Compound & Symmetry & System & Method & Result \\
\hline
monoclinic strontium dialuminate & C2/c & interstitial H atom & r²SCAN with HSE06 band edges & ε(+/-) − E$_v$ 3.86 eV; E$_c$ − ε(+/-) 1.69 eV \\
(10$\bar{1}$0)-oriented 2H delafossite AuAlO$_2$ surface & - & terminated by AuO$_2$ over 2 Al, from the bulk band edges & HSE06 & electron affinity χ 3.75 eV \\